Simulation summary

- 3C-silicon carbide in F-43m, #216, In_C, charge +1, 2 unpaired electrons, no free-carrier scattering: HSE06 (partly with r2SCAN force constants) + T-matrix and Boltzmann transport (remark: the same calculation in r2SCAN missed its lab check on dopants that give free carriers; the defect's scattering is probably a little low; leaves out scattering by the defect's spin or reorientation; may not be converged in the phonon mesh; rough, as its electronic state depends on the k-points) lattice thermal conductivity at room temperature for a defect concentration of 1 × 10¹⁷ cm⁻³ 535 W m⁻¹ K⁻¹, lattice thermal conductivity at room temperature for a defect concentration of 1 × 10¹⁸ cm⁻³ 496 W m⁻¹ K⁻¹, lattice thermal conductivity κ_l (300 K, 1e19 defects/cm³) 346 W m⁻¹ K⁻¹, lattice thermal conductivity (LTC) with 1 × 10^20 defects/cm^3 at room temperature 140 W m⁻¹ K⁻¹
- Ru(0001) with a quarter monolayer of atomic oxygen adsorbed at hcp hollows in a (2×2) arrangement, Cl atom (bonded to Ta, and to Ru of the surface; one of 2 alike) of intact adsorbed TaCl5, coverage 0.99 per nm²: RPBE ΔSCF on r2SCAN+rVV10 geometries (remark: not checked against measurements) ΔE_B(Cl 2p3/2) + Φ(adsorbate-free surface), relative to the average over 5 Cl bonded to Ta in gaseous TaCl5 -2.01 eV
- transition state of the gas-phase ligand exchange Rh(hfac)(CO)2 + Zn(C2H5)2 → Rh(C2H5)(CO)2 + Zn(C2H5)(hfac), singlet path; hfac: hexafluoroacetylacetonate: ωB97X-D3(BJ) r(Rh–O) for the bond being broken 2.05 Å, Mayer bond order of the breaking Rh–O bond 0.64, r(Zn–C) for the bond being broken 2.04 Å, Mayer bond order of the breaking Zn–C bond 0.79, Rh-C distance (forming bond) 2.58 Å, Mayer bond order of the forming Rh-C bond 0.21
- bond-switching model of amorphous SiO2 at normal density, reaction Si-O + HBr → Si-Br + H-O of one molecule with one Si-O bond, at one 1.62 Å bond picked for a low transition state, with the attacked Si bonded to 4 O, and the leaving O to 2 Si at an angle of 122° to the bond: transition-state theory on r2SCAN+rVV10 (remark: not checked against measurements; the glass is a bond-switching model; rough, as the saddle's unstable mode wasn't resolved; the attacked bond doesn't fully break; no tunnelling or back reaction) log₁₀ A (pre-exponential factor A in s⁻¹, with zero-point correction, 900 °C) 12.1
- alpha-alumina, Si_Al–Ge_Al, charge -1, spin 1/2, about C3 symmetry, nucleus: Al with 6 O at 1.87 to 2.07 Å, 2.87 Å from the atom with the most spin: hybrid DFT (HSE06) (remark: this charge is never the stable one) quadrupole coupling constant C_Q(²⁷Al) 3.76 MHz, quadrupole asymmetry parameter 0.00, site spin magnetisation (Voronoi-cell integration) 0.064 electrons, PAW-sphere s spin population of the atom 0.004 electrons, net p-electron spin within the atom's projector augmented-wave sphere 0.009 electrons, d contribution to the site's PAW-sphere spin magnetisation 0.007 electrons
- tungsten (W) in Im-3m, #229, ordered alloy with Ca substituting for 1 of 16 W atoms, neutral W15Ca cell of symmetry Pm-3m, in tension along [100], other stresses relaxed: DFT (r2SCAN) ΔV/V_0 at 15% tensile strain 5.4 %, ΔV/V_0 at 17.5% tensile strain 5.8 %
- germanium (Ge), N_Ge–Bi_Ge, at the measured lattice, charge 0, atom: N with 3 Ge at 1.95 to 1.96 Å, part of the defect: DFT (r2SCAN) ground-state q_Bader(N) -1.40 e
- one additional Cl atom incorporated in an amorphous Ta50N32O18 matrix, in one cell, at the highest saddle of the easiest endless path, with nearby atoms Ta 2.30, Ta 2.33, Ta 2.45, N 2.48, N 2.62, Ta 2.65, Ta 2.90 Å away, without zero-point energy: DFT (r2SCAN) (remark: not checked against measurements; a cell of the glass isn't fully settled; the settled glass's own saddles weren't calculated, which makes the barrier unsure; a most stable site has a host atom moved to another place, and a lower one may have been missed; an unconverged hop may be higher; for H in metallic glasses such barriers are mostly above the measured ones; a learned potential made the glass) diffusion energy barrier 5.53 eV